At the PBEsol level, TiTa3C (space group #6) shows a ΔEf of -0.38 eV atom⁻¹.

At the r2SCAN level, YAl4N5 (space group #65) shows a ΔEf of -1.50 eV atom⁻¹.

At the r2SCAN level, Zr5O3 (space group P-3c1) shows a ΔEf of -2.18 eV atom⁻¹.

According to r2SCAN, Co3PdCu4 (space group #123) has a ΔEf of 0.00 eV atom⁻¹.

At the r2SCAN+U level, Fe2W2O9 (space group #15) shows a ΔEf of -1.97 eV atom⁻¹.

At the r2SCAN level, MnGaB (space group Cmmm) shows a ΔEf of -0.23 eV atom⁻¹.

At the r2SCAN level, Li5CoO4 (space group #13) shows a ΔEf of -1.80 eV atom⁻¹.

At the r2SCAN level, LaGaWO6 (space group P2/c) shows a ΔEf of -2.67 eV atom⁻¹.

According to r2SCAN, K3NaGe2Si2 (space group #62) has a ΔEf of -0.18 eV atom⁻¹.

At the r2SCAN level, Ta4Ge (space group #3) shows a ΔEf of -0.21 eV atom⁻¹.

According to r2SCAN+rVV10, In2VAsSe6 (space group #13) has a ΔEf of -0.53 eV atom⁻¹.

At the r2SCAN level, Ca2MnO3 (space group #160) shows a ΔEf of -2.71 eV atom⁻¹.

At the r2SCAN level, NaLiRuNbO6 (space group #7) shows a ΔEf of -2.06 eV atom⁻¹.

According to r2SCAN+rVV10, CBi (space group #69) has a ΔEf of 0.24 eV atom⁻¹.

According to r2SCAN, Ca3Zr4As3 (space group #63) has a ΔEf of -0.96 eV atom⁻¹.

At the r2SCAN level, MnCoAl2 (space group P4/mmm) shows a ΔEf of -0.41 eV atom⁻¹.

According to r2SCAN+U+rVV10, Y2CoSnO6 (space group #11) has a ΔEf of -2.82 eV atom⁻¹.

According to r2SCAN+rVV10, Ti2Ni3Bi3 (space group #70) has a ΔEf of -0.23 eV atom⁻¹.

At the r2SCAN level, MgNb2O4 (space group #57) shows a ΔEf of -2.75 eV atom⁻¹.

At the r2SCAN+rVV10 level, trimagnesium diphosphide (space group #137) shows a ΔEf of -0.79 eV atom⁻¹. Experiment gives Mg3P2 (Ia-3) a formation enthalpy of -464.6 kJ/mol, or -0.9631 eV/atom (298 K, relative to white phosphorus).

At the r2SCAN level, Sr2FeAuS4 (space group #25) shows a ΔEf of -1.39 eV atom⁻¹.

According to r2SCAN, CoGaB (space group #11) has a ΔEf of -0.13 eV atom⁻¹.

At the r2SCAN level, Fe2AgGe (space group #2) shows a ΔEf of 0.00 eV atom⁻¹.

At the r2SCAN level, Pt4Ge (space group I41/amd) shows a ΔEf of -0.24 eV atom⁻¹.